Crystal  Space group  System  Functional  Remark  Magnetic moment per atom [μB/atom]  expt.
TiPbLiH₆  F4̄3m  -  GGA-PBEsol  -  0.05  -
cubic CoLaO₃  Pm3̄m  at 10 GPa  HSEsol  doubtful  0.00  CoLaO3 (perovskite, pseudocubic): saturation moment per atom 0.7 μB (10 K, per Co, at 25 kOe in plane; epitaxial film, tensile-strained on SrTiO3/Si(100), SQUID magnetometry)